Calculated properties

TASK predicts that an O vacancy in the interfacial region of orthorhombic HfO₂(100) on amorphous SiO₂ (0.3 Å from interface 1, on the orthorhombic HfO₂ side) (remark: one site in one model; a metastable level in HSE06; includes a wider rearrangement of the stack; the same calculation in HSE06 missed its lab check) has a (+2/+1) charge transition level above the VBM of orthorhombic HfO₂ of 4.38 eV and a (+1/0) charge transition level above the VBM of orthorhombic HfO₂ of 2.38 eV.

a collision-limit estimate on PBE0-D3(BJ) predicts that the gas-phase reaction Pt(PF3)4 → Pt(PF3)3 + PF3 (remark: not checked against measurements) has a log10 k∞ (s⁻¹), upper bound, 200 °C of 7.0, a log10 k∞ (s⁻¹), upper bound, 300 °C of 9.4 and a log10 k∞ (s⁻¹), upper bound, 400 °C of 11.0.

TASK predicts that Al on In's site near the interface of amorphous HfO2 on amorphous In2O3 (3.0 Å into the amorphous In2O3 from interface 1) (remark: one site in one model; a metastable level in HSE06; the glass itself may hold the carrier; involves a charge at which the stack's own anions bond to each other; the same calculation in HSE06 missed its lab check) has a +2/+1 CTL referenced to the VBM of amorphous In₂O₃ of 1.14 eV.

HSE06 on r2SCAN geometries gives an O atom (bonded to 4 In; 3.07 Å from the defect) at an O vacancy (charge 0; the missing O was bonded to 4 In; nearest metals In at 1.7 Å, In at 2.0 Å, In at 2.3 Å, In at 2.7 Å and In at 3.4 Å) in amorphous In2O3 (remark: such values missed their lab check; a learned potential made the glass) an oxygen-17 quadrupolar coupling C_Q of 2.78 MHz.